Calculated properties

We ran PBEsol on a platinum-on-titanium substitution ($\mathrm{Pt_{Ti}}$) in Ba$_2$TiNbO$_6$ (Fm-3m) (1 in every 4 substituted) and found that its lattice constant a is 8.083 Å, its mean distance from the doped site to its 6 nearest neighbours is 2.108 Å and its change in volume per atom is 1.406 %.
When the (11-20) facet of ordered K$_{0.8}$Na$_{0.2}$At (R-3m) (7.5 Å thin film) is calculated with r2SCAN, the surface energy is 0.20 J/m².
When BaSrIrGa (Cm) is calculated with HSE06, the volume is 35.3 Å³ per atom.
We ran PBEsol+D3(BJ) on a 2D sheet of BiSbSeTe$_2$ (R3m) (3-layer-thick film) (remark: doubtful) and found that its ionization potential is 5.59 eV.